Simulation summary

According to r²SCAN+rVV10, P-3m1 Co2AlSi2(01-11) on Fm-3m Na2S(111), fit 2 (remark: this method failed a lab check: work of separation) has a work of separation of 0.446 J/m².

At the r²SCAN+rVV10 with HSE06 band edges level, R-3m KLaO2(0001) on Pmn21 Cu2MgSiS4(010) shows a valence offset (film less substrate) of 2.19 eV and a conduction offset (film less substrate) of 4.22 eV.

According to r²SCAN+rVV10, MgGeAs₂(100) on Li₂Se(110) has a work of separation of 0.545 J/m², a shortest distance across of 2.47 Å and an interface dipole of 0.474 eV.

At the r²SCAN+rVV10 level, hexagonal GaN(10-10) on CuInO₂(01-12) shows a work of separation of 1.43 J/m², a shortest distance across of 1.87 Å and an interface dipole of 0.173 eV.